We ran CCSD(T)//ωB97X-D3(BJ) on the gas-phase dissociation PH(iPr) → PH + iPr (remark: not checked against measurements) and found that its bond dissociation energy at 0 K is 2.64 eV. When the gas-phase dissociation WCp2H → WCp2 + H is calculated with ωB97M-V//ωB97X-D3(BJ) (remark: not checked against measurements), the bond dissociation energy at 0 K is 2.99 eV. We ran r²SCAN-D4//ωB97X-D3(BJ) on the gas-phase dissociation Cu(thd) → Cu + thd (thd: 2,2,6,6-tetramethyl-3,5-heptanedionato) (remark: not checked against measurements) and found that its bond dissociation energy at 0 K is 3.50 eV. We ran r²SCAN-D4//ωB97X-D3(BJ) on the gas-phase dissociation SnCl2(OMe) → SnCl(OMe) + Cl (remark: not checked against measurements) and found that its bond dissociation energy at 0 K is 1.99 eV. When the removal of one oxygen atom from an isolated BOF2 molecule to leave BF2 is calculated with r²SCAN-D4//ωB97X-D3(BJ) (remark: not checked against measurements), the bond dissociation energy at 0 K is 5.71 eV. When the reaction Co(CO)2(NO)(g) → Co(CO)2(g) + NO(g) is calculated with ωB97M-V//ωB97X-D3(BJ) (remark: not checked against measurements; the double hybrid and the other functionals disagree; spin-contaminated), the bond dissociation energy at 0 K is 1.51 eV. We ran B2GP-PLYP-D3(BJ)//ωB97X-D3(BJ) on the gas-phase dissociation InCl2(OMe) → InCl(OMe) + Cl (remark: not checked against measurements) and found that its bond dissociation energy at 0 K is 3.64 eV. When the gas-phase dissociation SbOF → SbO + F is calculated with CCSD(T)//ωB97X-D3(BJ) (remark: not checked against measurements), the bond dissociation energy at 0 K is 4.71 eV. When the removal of one fluorine atom from an isolated SiHFI2 molecule to leave SiHI2 is calculated with PBE0-D3(BJ)//ωB97X-D3(BJ) (remark: not checked against measurements), the bond dissociation energy at 0 K is 6.04 eV. We ran CCSD(T)//ωB97X-D3(BJ) on the gas-phase dissociation CHF=CF → CHF + CF (parent molecule: 1,2-difluorovinyl radical) (remark: not checked against measurements) and found that its bond dissociation energy at 0 K is 4.35 eV. When the gas-phase dissociation ZrCp(NH2) → Zr(NH2) + Cp is calculated with PBE0-D3(BJ)//ωB97X-D3(BJ) (remark: not checked against measurements; a ground state's spin is unsure), the bond dissociation energy at 0 K is 4.66 eV. When the removal of one chlorine atom from an isolated InOCl molecule to leave InO is calculated with B2GP-PLYP-D3(BJ)//ωB97X-D3(BJ) (remark: not checked against measurements), the bond dissociation energy at 0 K is 3.29 eV.